Calculated properties

clean Ir(111), N atom (in CH3N; bonded to C, and to 3 Ir of the surface) of the adsorbed product of the step NMe2* → NMe* + CH3* (earlier: NMe2 is adsorbed alone), adsorption density 0.98 nm⁻²; r2SCAN+rVV10 (remark: the product may have lower forms); bond distance R(N–C): 1.45 angstrom; shortest N–Ir bond length to the surface: 2.01 angstrom; maximum N–Ir bond distance to the substrate: 2.02 angstrom; perpendicular height above the outermost heavy atom of the adsorbate-free substrate: 1.3 angstrom
clean Cu(100), N atom (bonded to 2 C, and to Cu of the surface) of intact adsorbed pyridine, adsorption density 0.99 nm⁻²; r2SCAN+rVV10; bond distance R(N–C): 1.37 angstrom; N–Cu bond length to the surface: 2.02 angstrom; perpendicular height above the outermost heavy atom of the adsorbate-free substrate: 2.0 angstrom
bare CoSi2(111), ending in a Si-Co-Si trilayer, N atom (bonded to 2 C, and to Si of the surface) of intact adsorbed pyridine, coverage 0.91 per nm²; r2SCAN+rVV10; bond distance R(N–C): 1.35 angstrom; N–Si bond length to the surface: 1.92 angstrom; perpendicular height above the outermost heavy atom of the adsorbate-free substrate: 1.9 angstrom
OH-terminated amorphous HfO2 (6.7 OH nm⁻²), N atom (in C8H25HfN4; bonded to 2 C and Hf; one of 2 alike) of reacted Hf(NMe2)4 (turned into C8H25HfN4 (with H from the slab, on Hf and O)), adsorption density 0.84 nm⁻²; r2SCAN+rVV10 (remark: one small patch, and a learned potential made the glass; other products may be lower); bond distance R(N–C): 1.45 angstrom; bond distance R(N–Hf): 2.07 angstrom; perpendicular height above the outermost heavy atom of the adsorbate-free substrate: 1.0 angstrom
low-cristobalite SiO2 (101) facet terminated by single silanols at 4.9/nm², N atom (in C12H31MoN4; bonded to C and Mo) of the adsorbed product of the step O-H* + Mo(NtBu)2(NMe2)2 → O-Mo(NtBu)(NHtBu)(NMe2)2*, adsorption density 0.61 nm⁻²; r2SCAN+rVV10 (remark: the product may have lower forms); bond distance R(N–C): 1.44 angstrom; bond distance R(N–Mo): 1.75 angstrom; perpendicular height above the outermost heavy atom of the adsorbate-free substrate: 3.9 angstrom
4H-SiC (P63mc), N–N defect pair (N_{i}–N_{i}), 4H polytype, charge state -2, point group Cs; DFT-r2SCAN (remark: further local modes may be missing); minimum N-C bond distance at the defect site: 1.436 angstrom; defect bond length d_N-C (2nd shortest): 1.438 angstrom; net spin magnetic moment: 0 μ_B
bare cubic TaN(100), distorted, N atom (bonded to 2 C and Si, and to Ta of the surface; one of 2 alike) of intact adsorbed SiMe2(NMe2)2, coverage 0.65 per nm²; r2SCAN+rVV10 (remark: the thin slab distorts; the surface is metastable, as it has a lower form; partly dissociated, with a bond stretched by over 18%); bond distance R(N–C): 1.47 angstrom; bond distance R(N–Si): 2.06 angstrom; N–Ta bond length to the surface: 2.29 angstrom; perpendicular height above the outermost heavy atom of the adsorbate-free substrate: 1.8 angstrom
bare Mo(110), N atom (in C6H14N; bonded to 2 C, and to 2 Mo of the surface) of the adsorbed product of the step SiH3(NiPr2) → SiH3* + NiPr2*, coverage 0.89 per nm²; r2SCAN+rVV10 (remark: the product may have lower forms); bond distance R(N–C): 1.49 angstrom; shortest N–Mo bond length to the surface: 2.22 angstrom; maximum N–Mo bond distance to the substrate: 2.24 angstrom; perpendicular height above the outermost heavy atom of the adsorbate-free substrate: 1.9 angstrom
bare Si(100), with buckled dimers (p(2×2)), N atom (in C6H18N3Sn; bonded to 2 C and Sn, and to Si of the surface; one of 2 alike) of reacted Sn(NMe2)4 (split into C6H18N3Sn (on Si) and C2H6N (on Si)), coverage 0.85 per nm²; r2SCAN+rVV10 (remark: other products may be lower); bond distance R(N–C): 1.48 angstrom; bond distance R(N–Sn): 2.41 angstrom; N–Si bond length to the surface: 1.84 angstrom; perpendicular height above the outermost heavy atom of the adsorbate-free substrate: 1.4 angstrom
hydroxylated α-Al2O3(0001), with 15.3 bridging OH per nm², N atom (in C4H12NSi; bonded to 2 C and Si; accepting an H bond from O) of the adsorbed product of the step O-H* + SiH2(NEt2)2 → O-SiH2(NEt2)* + HNEt2, coverage 0.73 per nm²; r2SCAN+rVV10 (remark: the product may have lower forms); bond distance R(N–C): 1.47 angstrom; bond distance R(N–Si): 1.74 angstrom; hydrogen-bond distance to the H of the donor O–H group: 1.81 angstrom; perpendicular height above the outermost heavy atom of the adsorbate-free substrate: 2.5 angstrom
bare wurtzite ZnO(10-10), N atom (in C4H12HfN2; bonded to 2 C and Hf, and to Zn of the surface; one of 2 alike) of the adsorbed product of the step Hf(NMe2)3* → Hf(NMe2)2* + NMe2* (earlier: Hf(NMe2)4 dissociates at its bond to NMe2), coverage 0.75 per nm²; r2SCAN+rVV10 (remark: the product may have lower forms); bond distance R(N–C): 1.47 angstrom; bond distance R(N–Hf): 2.32 angstrom; N–Zn bond length to the surface: 2.07 angstrom; perpendicular height above the outermost heavy atom of the adsorbate-free substrate: 1.7 angstrom
clean Ru(0001), N atom (bonded to 2 C and Ta; one of 2 alike) of intact adsorbed Ta(NMe2)5, adsorption density 0.99 nm⁻²; r2SCAN+rVV10 (remark: at best metastable, as a reacted form is lower); bond distance R(N–C): 1.45 angstrom; bond distance R(N–Ta): 2.09 angstrom; perpendicular height above the outermost heavy atom of the adsorbate-free substrate: 4.5 angstrom
Si3N4(0001) (β phase, NH2: 6.0 nm⁻², NH: 6.0 nm⁻²), N atom (in C10H24MoN3; bonded to 2 C and Mo) of the adsorbed product of the step N-H* + Mo(NtBu)2(NMe2)2 → N-Mo(NtBu)2(NMe2)* + HNMe2, adsorption density 0.67 nm⁻²; r2SCAN+rVV10 (remark: the product may have lower forms); bond distance R(N–C): 1.45 angstrom; bond distance R(N–Mo): 1.97 angstrom; perpendicular height above the outermost heavy atom of the adsorbate-free substrate: 2.3 angstrom
gaseous tetrakis(ethylmethylamido)hafnium (Hf(NEtMe)4), N atom (bonded to 2 C and Hf; one of 4 alike), one molecule in free space; r2SCAN+rVV10; bond distance R(N–C): 1.45 angstrom; bond distance R(N–Hf): 2.03 angstrom
hydroxylated monoclinic ZrO2 (-111) facet with 4.5 μ-OH groups per nm², N atom (in C6H17N2OZr; bonded to 2 C and Zr) of the adsorbed product of the step O-Zr(NEtMe)3* + H2O → O-Zr(NEtMe)2(OH)* + HNEtMe (earlier: Zr(NEtMe)4 binds at O-H and loses NEtMe as HNEtMe), adsorption density 0.75 nm⁻²; r2SCAN+rVV10 (remark: the product may have lower forms); bond distance R(N–C): 1.45 angstrom; bond distance R(N–Zr): 2.09 angstrom; perpendicular height above the outermost heavy atom of the adsorbate-free substrate: 3.2 angstrom
NiAl(110) (clean surface), N atom (bonded to 2 C and Hf; one of 2 alike) of intact adsorbed Hf(NMe2)4, adsorption density 1.08 nm⁻²; r2SCAN+rVV10; bond distance R(N–C): 1.45 angstrom; bond distance R(N–Hf): 2.03 angstrom; perpendicular height above the outermost heavy atom of the adsorbate-free substrate: 3.8 angstrom
gaseous acetonitrile (MeCN), N atom (bonded to C), one molecule in free space; r2SCAN+rVV10; bond distance R(N–C): 1.15 angstrom
gaseous tetrakis(ethylmethylamido)zirconium (Zr(NEtMe)4), N atom (bonded to 2 C and Zr; one of 4 alike), isolated molecule; r2SCAN+rVV10; bond distance R(N–C): 1.45 angstrom; bond distance R(N–Zr): 2.05 angstrom
TiN(100) (clean surface), N atom (bonded to 2 C, and to Ti of the surface) of intact adsorbed pyridine, adsorption density 0.86 nm⁻²; r2SCAN+rVV10; bond distance R(N–C): 1.41 angstrom; N–Ti bond length to the surface: 2.07 angstrom; perpendicular height above the outermost heavy atom of the adsorbate-free substrate: 2.0 angstrom
clean Al(111), N atom (in C2H6N; bonded to 2 C, and to Al of the surface) of the adsorbed product of the step SiMe3(NMe2) → SiMe3* + NMe2*, adsorption density 0.91 nm⁻²; r2SCAN+rVV10 (remark: the product may have lower forms); bond distance R(N–C): 1.45 angstrom; N–Al bond length to the surface: 1.85 angstrom; perpendicular height above the outermost heavy atom of the adsorbate-free substrate: 2.4 angstrom